formula & symmetry & functional & result \\
\hline
BaCu$_{4}$As$_{2}$ (barium copper arsenide) & R$\bar{3}$m & r²SCAN & theoretical density 7.18 g cm⁻³; cohesive energy of the solid 3.73 eV/atom; density of states at the Fermi energy 0.223 per eV per atom \\
Tl$_{3}$NbS$_{4}$ (thallium niobium sulfide) & I$\bar{4}$3m & r2SCAN+rVV10 & theoretical density 6.22 g cm⁻³; energy relative to the most stable decomposition products -38 meV atom⁻¹; cohesive energy of the solid 4.04 eV/atom \\